TiVO4 (C222_1, No. 20), (110) surface plane, 4.6 Å thick film
functional: HSE06 hybrid DFT
calculated bandgap energy: 2.38 eV

Ru2Co3Ni (P3m1, No. 156), (11-20) surface plane, 3.9 Å thick film
functional: HSE06 hybrid DFT
calculated bandgap energy: 0.00 eV

In6GaBi2, (001)-oriented film, thickness ≈ 8 Å, indices referred to the ordered cell
functional: HSE06 hybrid DFT
calculated bandgap energy: 0.00 eV

Pt2NiCu3 (C2/m, No. 12), (110) surface plane, 10.1 Å thick film
functional: HSE06 hybrid DFT
calculated bandgap energy: 0.00 eV

La2Sc2BiSb (I4mm, No. 107), (100) surface plane, 9.0 Å thick film
functional: r2SCAN meta-GGA
calculated bandgap energy: 0.00 eV

YAl (Pm-3m, No. 221), (110) surface plane, 7.6 Å thick film
functional: r2SCAN meta-GGA
calculated bandgap energy: 0.00 eV

ScAu2Si (Cmcm, No. 63), (110) surface plane, 11.1 Å thick film
functional: HSE06 hybrid DFT
calculated bandgap energy: 0.00 eV

Ti3TaGa2C2 (P3m1, No. 156)
functional: HSE06 hybrid DFT
calculated bandgap energy: 0.00 eV

Ta2CrFe (Pm-3m, No. 221)
functional: r2SCAN meta-GGA
calculated bandgap energy: 0.00 eV

MgCdI4 (P2/m, No. 10), freestanding sheet, thickness of 2 layers
functional: r2SCAN+D3(BJ)
calculated bandgap energy: 2.61 eV

K2PbSSe (P2_1/m, No. 11), (010) surface plane, 10.8 Å thick film
functional: optB88-vdW
calculated bandgap energy: 1.57 eV

LaZnSi (P-6m2, No. 187), (11-20) surface plane, 23.0 Å thick film
functional: rev-vdW-DF2
calculated bandgap energy: 0.00 eV

Al10As8BiP (P-4)
functional: MGGAC
calculated bandgap energy: 1.98 eV

Cd10S2Te3Se5 (Pm, No. 6)
functional: HSE06 hybrid DFT
calculated bandgap energy: 1.18 eV

RuAl12 (Im-3, No. 204), (001) surface plane, 7.5 Å thick film
functional: HSE06 hybrid DFT
calculated bandgap energy: 0.00 eV

Ir3CuAl4 (P4/mmm, No. 123), (110) surface plane, 4.2 Å thick film
functional: HSE06 hybrid DFT
calculated bandgap energy: 0.00 eV